Calculated properties

- monoclinic RbCs₃KF₅ (Cm): PBEsol highest zone-center phonon frequency of the computed cell 221.4 1/cm, RbK₄F₅–RbCs₄F₅ mixing energy (C2/m endmembers as reference) 9.661 meV/atom
- tetragonal RbIF (I4/mmm): PBEsol highest zone-center phonon frequency of the computed cell 272.2 1/cm
- monoclinic Rb₂Pb₂S₃ (C2/m): r2SCAN highest zone-center phonon frequency of the computed cell 262.8 1/cm
- orthorhombic HgZn₂TeSe₂ (Imm2): PET-OMat-S+D3(BJ) (machine-learned potential) highest zone-center phonon frequency of the computed cell 203.0 1/cm